Computed values

Within r2SCAN-D4/SMD//B3LYP-D4, hydrolytic cleavage of the Si-P linkage of SiF₃-PH₂ in water (cluster model of P-doped Si) (extra explicit H2O: 3, medium: pure water, mechanism: associative) (remark: this method missed its lab check; no saddle was found, so a constrained structure stands in for it) is found to have a first transition-state free energy referenced to the reactants at infinite separation (silicon–oxygen bond formation, 25 °C) of 24.3 kJ/mol and a ΔG (separated reactants → TS4, Si–O bond forms, T = 25 °C) of 6.6 kJ/mol.

Within ωB97M-V/C-PCM//B3LYP-D4, the Si-Si bond of the SiGe cluster model SiF₃-Si(SiH₃)(GeH₃)₂ undergoing oxidation by HO₂⁻ in aqueous solution (stepwise oxidative pathway, 1 M etchant, 3 added explicit waters) (remark: this method missed its lab check; no saddle was found, so a constrained structure stands in for it) is found to have a first transition-state free energy referenced to the reactants at infinite separation (silicon–oxygen bond formation, 25 °C) of 25.7 kJ/mol.